Computed values

We ran vdW-DF-cx on C2NbMo3 [P-3m1] (remark: doubtful: it includes the strain energy of another functional's geometry) and found that its energy of mixing ΔE_mix (reference states: CMo2 and CNb2, both in space group P-3m1) is -29.09 meV per atom.